GGA-PBE run on Zr2BiKO6 (Pmm2), [010] axis strained by +3.6%, remaining dimensions unchanged finished: tension-positive uniaxial stress = 6.368 GPa
GGA-PBEsol run on Pb4Pd (Ccce), [010] axis strained by +1%, remaining dimensions unchanged finished: tension-positive uniaxial stress = 0.708 GPa
GGA-PBEsol run on TiSi3O8 (P3m1), [1-100] axis strained by +2.4%, remaining dimensions unchanged finished: tension-positive uniaxial stress = 4.227 GPa
GGA-PBEsol run on Ti3AlN (Pm-3m), +3% uniaxial strain along [110] finished: tension-positive uniaxial stress = 3.362 GPa
r²SCAN run on In2Au4Rb (I4/mcm), uniaxial strain ε = +1.6% along [001] finished: tension-positive uniaxial stress = 1.677 GPa
GGA-PBEsol run on La2FeAlO6 (R-3), -1.2% uniaxial strain along [1-100] finished: tension-positive uniaxial stress = 1.580 GPa
GGA-PBEsol run on wurtzite GaN (P63mc), -1.5% uniaxial strain along [0001], other dimensions held (remark: doubtful) finished: tension-positive uniaxial stress = -5.714 GPa
GGA-PBE run on Pd3Mg (Cmmm), uniaxial strain ε = -2.4% along [001] finished: tension-positive uniaxial stress = -2.154 GPa
GGA-PBE run on ordered Hf0.5Zr0.5Ni3 (P-6m2), [11-20] axis strained by +3%, remaining dimensions unchanged (remark: doubtful) finished: tension-positive uniaxial stress = 7.565 GPa
GGA-PBE run on ordered W0.5Mo0.5O3 (Pmm2), uniaxial strain ε = -1.5% along [100] finished: tension-positive uniaxial stress = -5.294 GPa
GGA-PBE run on CuAu-ordered GaAs0.5Sb0.5, uniaxial strain ε = +3% along [001] (remark: doubtful) finished: tension-positive uniaxial stress = 1.986 GPa
PET-OMat-S (machine-learned potential) run on Co2PtPd (Cmmm), -2% uniaxial strain along [001] finished: tension-positive uniaxial stress = -6.073 GPa
GGA-PBEsol run on ordered W0.75Mo0.25O3 (P4/mmm), uniaxial strain ε = -3% along [100] finished: tension-positive uniaxial stress = -21.80 GPa